{"formula": "OH-terminated a-InGaZnO₄, reconstructed, with 0.9 Br/nm² substituted for OH", "case": "recoil ejection of Br from the surface, one trajectory with 4.526 eV imparted along the outward normal to the topmost atom, Br, held to the surface by 1 Br-In bond, 1.16 nm² surface cell at 0 K", "xc": "r2SCAN molecular dynamics", "remark": "a learned potential made the glass", "force on Br at 16.3 fs (positive back toward the surface) [eV/Å]": 1.45, "force on Br at 32.8 fs (positive back toward the surface) [eV/Å]": 1.48, "force on Br at 52.3 fs (positive back toward the surface) [eV/Å]": 1.25, "force on Br at 73.3 fs (positive back toward the surface) [eV/Å]": 0.97, "force on Br at 97.3 fs (positive back toward the surface) [eV/Å]": 0.65, "force on Br at 122.8 fs (positive back toward the surface) [eV/Å]": 0.41}
{"formula": "pristine Si(100) in the p(2×2) buckled-dimer reconstruction after an uptake of 5.1 Br atoms nm⁻²", "case": "recoil ejection of Br from the surface, one trajectory with 4.966 eV imparted along the outward normal to the topmost atom, Br, held to the surface by 1 Br-Si bond, 1.18 nm² surface cell at 0 K", "xc": "r2SCAN molecular dynamics", "force on Br at 16.03 fs (positive back toward the surface) [eV/Å]": 2.33, "force on Br at 34.46 fs (positive back toward the surface) [eV/Å]": 2.22, "force on Br at 52.82 fs (positive back toward the surface) [eV/Å]": 1.94, "force on Br at 80.64 fs (positive back toward the surface) [eV/Å]": 1.06, "force on Br at 112.44 fs (positive back toward the surface) [eV/Å]": 0.46, "force on Br at 152.18 fs (positive back toward the surface) [eV/Å]": 0.22}